crystal	symmetry	case	theory	remark	result
tetragonal BaLa2	I4/mmm	-	r²SCAN	-	field gradient Vzz (Ba) -8.62 ×10²¹ V/m²; field gradient's asymmetry (Ba) 0.24; quadrupole coupling size (Ba) 49.2 MHz; highest NQR line (Ba) 24.8 MHz; field gradient Vzz (La) -2.30 ×10²¹ V/m²; field gradient's asymmetry (La) 0.68
rhombohedral Ni2AuSn2Sb2	R-3m	gold-197 Mössbauer spectra	r²SCAN	-	quadrupole splitting (Au) -1.74 mm/s; field gradient Vzz (Au) -16.4 ×10²¹ V/m²; field gradient's asymmetry (Au) 0.00
KCrV2O7	P2/c	-	r2SCAN + SOC	-	orbital moments (spins along c, Cr) -0.024 μB; orbital moments (spins along c, V) -0.001 μB; orbital moments (spins along [1 0 0.24], Cr) -0.024 μB; orbital moments (spins along [1 0 0.24], V) -0.002 μB
Sr5TaN4F2	Amm2	-	r²SCAN	-	computed band gap 0.70 eV
RbAgAuBr6	P1	-	r2SCAN+rVV10	-	field gradient Vzz (Ag) 1.48 ×10²¹ V/m²; field gradient's asymmetry (Ag) 0.44
tetragonal V4MnIr5	P4/mmm	-	r²SCAN	-	resistivity times mean free path along worst axis 14.4 ×10⁻¹⁶ Ω m²; spin polarisation of current 10 %
rhombohedral MgCN2 (magnesium cyanamide)	R-3m	Ce replacing Mg (Ce_Mg)	r2SCAN with HSE06 band edges	-	unpaired electrons (charge 0) 2
monoclinic CrSbS4	C2/m	-	r2SCAN + SOC	-	orbital moments (spins along b, Cr) -0.018 μB; orbital moments (spins along [−0.45 0 1], Cr) -0.020 μB
monoclinic CoPtTe4	C2/m	-	r2SCAN+rVV10	-	field gradient Vzz (Pt) 7.12 ×10²¹ V/m²; field gradient's asymmetry (Pt) 0.14
tetragonal CrPd2Pt9	P4/mmm	-	r2SCAN + SOC	-	magnetic anisotropy constant -2.67 MJ/m³; magnetic anisotropy energy -3.0 meV per magnetic atom
rhombohedral perovskite lanthanum aluminate	-	pair made of a vacant O site and an interstitial H atom (Va_O–H_i)	HSE	-	metastable transition level above valence band (+3/+2) 3.48 eV; metastable transition level below conduction band (+3/+2) 1.98 eV
monoclinic MnCu2Au2	C2/m	-	r²SCAN	-	field gradient Vzz (Au) -6.46 ×10²¹ V/m²; field gradient's asymmetry (Au) 0.04; quadrupole coupling size (Au) 85.4 MHz; highest NQR line (Au) 42.7 MHz
tetragonal SrAu4Ga4	P42/nmc	gold-197 Mössbauer spectra	r²SCAN	-	quadrupole splitting (Au) -1.25 mm/s; field gradient Vzz (Au) -11.7 ×10²¹ V/m²; field gradient's asymmetry (Au) 0.28
cubic InSb(100)/chalcopyrite AgInTe2(001) interface, coincidence cell 2	-	-	r2SCAN+rVV10	not checked against measurements	valence offset (film less substrate) 0.05 eV
tetragonal YAu2Ge2	I4/mmm	gold-197 Mössbauer spectra	r²SCAN	-	quadrupole splitting (Au) -0.94 mm/s; field gradient Vzz (Au) -8.90 ×10²¹ V/m²; field gradient's asymmetry (Au) 0.00
tetragonal La4IrZn3	P4/mmm	-	r²SCAN	-	energy above hull 75 meV/atom; cohesive energy 3.83 eV/atom; states at Fermi level 0.85 per eV per atom; unenhanced Sommerfeld coefficient 16.00 mJ/(mol K²); density 7.62 g/cm³; cohesive energy with spin-orbit coupling 3.69 eV/atom